Calculated properties

Task: estimate the r²SCAN+SOC result for Zr₂Hf₂C₃ (P-1, No. 2) (remark: doubtful: it includes the strain energy of another functional's geometry).
Answer: formation energy -1.0 eV atom⁻¹

Q: What does PBEsol+D3 give for InZnNO (Pmc2₁, No. 26) (remark: doubtful: it includes the strain energy of another functional's geometry)?
A: The formation energy is -0.7 eV atom⁻¹.